DFT results

Compound, Symmetry, Functional, Result, experiment
Zr3AsTe3, P63/m, r2SCAN+rVV10, volume 29 Å³ per atom, -
CoNiBe3, P4/mmm, DFT-r2SCAN, volume 8 Å³ per atom, -
rhombohedral Ca₂La₃N₃H₄, R3̄m, DFT-r2SCAN, volume 16 Å³ per atom, -
cubic Y₃AlN, Pm3̄m, DFT-r2SCAN, volume 22 Å³ per atom, -
tetragonal NaLiSO₄, I4̄, "PBEsol, harmonic", "lowest optical phonon at Γ (negative if imaginary) by PBEsol 113 cm⁻¹; highest phonon at Γ without the LO shift by PBEsol 1080 cm⁻¹; lowest phonon among the waves that double the cell (negative if imaginary) by PBEsol 56 cm⁻¹; most imaginary phonon (negative, or 0 if there is none) by PBEsol 0 cm⁻¹; top of the phonon spectrum by PBEsol 1173 cm⁻¹; mean phonon frequency by PBEsol 456 cm⁻¹", -
tetragonal Cu₃SnS₄, -, DFT-r2SCAN, density 4.72 g/cm³; energy above competing phases -18 meV/atom; states at Fermi level 0.48 per eV per atom, "density = 4.645 g/cm³ (tetragonal, calculated from X-ray cell)"
CaCl2-type PtO₂, -, DFT-r2SCAN, net magnetic moment 0.0 μB per atom, -
trigonal KLiZnO₂, P3m1, DFT-r2SCAN, net magnetic moment 0.0 μB per atom, -